Simulation summary

According to rev-vdW-DF2, antiparallel bilayer HfSe2 with AbC AcB stacking (sites lettered from the bottom, anions in capitals, in an applied vertical field D/ε0, positive upward, atoms held fixed) (remark: not checked against measurements) has a calculated band-gap energy at -2 V/nm of 0.222 eV, a calculated band-gap energy at -1 V/nm of 0.319 eV, a calculated band-gap energy at -0.4 V/nm of 0.374 eV, a calculated band-gap energy at 0 V/nm of 0.408 eV, a calculated band-gap energy at 0.4 V/nm of 0.437 eV and a calculated band-gap energy at 1 V/nm of 0.439 eV.

At the r2SCAN+rVV10 level, a parallel bilayer of WSe2 in AbA BcB stacking (sites lettered from the bottom, anions in capitals, in an applied vertical field D/ε0, positive upward, atoms held fixed) (remark: not checked against measurements) shows a calculated band-gap energy at -2 V/nm of 1.477 eV, a calculated band-gap energy at -1 V/nm of 1.539 eV, a calculated band-gap energy at -0.4 V/nm of 1.555 eV, a calculated band-gap energy at 0 V/nm of 1.548 eV, a calculated band-gap energy at 0.4 V/nm of 1.525 eV and a calculated band-gap energy at 1 V/nm of 1.487 eV.

According to HSE06 on r2SCAN+rVV10 geometries, MoSe2 (4 layers, stacked AbA BcB CaC AbA) (sites lettered from the bottom, anions in capitals, in an applied vertical field D/ε0, positive upward, atoms held fixed) (remark: not checked against measurements) has a calculated band-gap energy at -2 V/nm of 1.321 eV, a calculated band-gap energy at 0 V/nm of 1.537 eV and a calculated band-gap energy at 2 V/nm of 1.101 eV.

At the rev-vdW-DF2 level, a van der Waals bilayer of WSSe in AbA BcB registry with the S sides of its two S-W-Se layers facing each other (sites lettered from the bottom, anions in capitals, in an applied vertical field D/ε0, positive upward, atoms held fixed) (remark: not checked against measurements) shows a calculated band-gap energy at -2 V/nm of 1.087 eV, a calculated band-gap energy at -1 V/nm of 1.103 eV, a calculated band-gap energy at -0.4 V/nm of 1.101 eV, a calculated band-gap energy at 0 V/nm of 1.095 eV, a calculated band-gap energy at 0.4 V/nm of 1.086 eV and a calculated band-gap energy at 1 V/nm of 1.068 eV.

At the HSE06 on r2SCAN+rVV10 geometries level, a 3-layer stack of H-MoTe2 in AbA BcB AbA stacking (sites lettered from the bottom, anions in capitals, in an applied vertical field D/ε0, positive upward, atoms held fixed) (remark: not checked against measurements) shows a calculated band-gap energy at -2 V/nm of 1.162 eV, a calculated band-gap energy at 0 V/nm of 1.427 eV and a calculated band-gap energy at 2 V/nm of 1.162 eV.

At the r2SCAN+rVV10 level, a 4-layer stack of MoS2 in AbA BcB AbA BcB stacking (sites lettered from the bottom, anions in capitals, in an applied vertical field D/ε0, positive upward, atoms held fixed) (remark: not checked against measurements) shows a calculated band-gap energy at -2 V/nm of 0.755 eV, a calculated band-gap energy at -1 V/nm of 0.985 eV, a calculated band-gap energy at -0.4 V/nm of 1.093 eV, a calculated band-gap energy at 0 V/nm of 1.121 eV, a calculated band-gap energy at 0.4 V/nm of 1.060 eV and a calculated band-gap energy at 1 V/nm of 0.941 eV.

According to HSE06 on r2SCAN+rVV10 geometries, a van der Waals bilayer of MoSSe in AbA BcB registry with the Se sides of its two Se-Mo-S layers facing each other (sites lettered from the bottom, anions in capitals, in an applied vertical field D/ε0, positive upward, atoms held fixed) (remark: not checked against measurements) has a calculated band-gap energy at -2 V/nm of 1.759 eV, a calculated band-gap energy at 0 V/nm of 1.867 eV and a calculated band-gap energy at 2 V/nm of 1.713 eV.

According to DFT-LDA, a 4-layer stack of BN in Ab Bc Ab Bc stacking (sites lettered from the bottom, anions in capitals, in an applied vertical field D/ε0, positive upward, atoms held fixed) (remark: not checked against measurements) has a calculated band-gap energy at -2 V/nm of 3.689 eV, a calculated band-gap energy at -1 V/nm of 3.976 eV, a calculated band-gap energy at -0.4 V/nm of 4.122 eV, a calculated band-gap energy at 0 V/nm of 4.200 eV, a calculated band-gap energy at 0.4 V/nm of 4.215 eV and a calculated band-gap energy at 1 V/nm of 4.129 eV.